Within r²SCAN+rVV10, LiBiTiO4 (No. 14) (remark: or more) is found to have an electron effective mass in the heaviest direction of 50 m0. Hf2TiGeO8 (No. 82) was studied in r²SCAN+rVV10 (remark: or more), where its electron effective mass in the heaviest direction equals 50 m0. Within r²SCAN+rVV10, Mg5O4(OH)F (No. 164) (remark: or more) is found to have an electron effective mass in the heaviest direction of 50 m0 and a mh* along the heaviest direction of 50 m0. CaMg2Mn2(CN2)5 (No. 12) was studied in r²SCAN+rVV10 (remark: or more), where its electron effective mass in the heaviest direction equals 50 m0. K2Ba3Hf2O5ClF5 (No. 129) was studied in r²SCAN+rVV10 (remark: or more), where its electron effective mass in the heaviest direction equals 50 m0 and its mh* along the heaviest direction equals 50 m0.